DFT results

Compound & Symmetry & Theory & Calculated direct band gap [eV] \\
\hline
Ga2AlPAs2 & Imm2, no. 44 & DFT-PBEsol & 1.001 \\